Calculated properties

r2SCAN+rVV10 run on t-HfO2 (100) slab in vacuum (P42/nmc, 8 cation layers), indexed in a 3.6 × 3.6 × 5.2 Å basis, double-sided H2O adsorption, 3 per side per 37 Å² cell (remark: not checked against measurements; it may have no barrier to the lower form; only metastable) finished: surface stress along the cell's 5.16 Å edge (positive if tensile) = -0.39 N/m, surface stress perpendicular to the cell's 5.16 Å edge (positive if tensile) = 2.71 N/m, magnitude of the shear surface stress along the cell's 5.16 Å edge = 0.71 N/m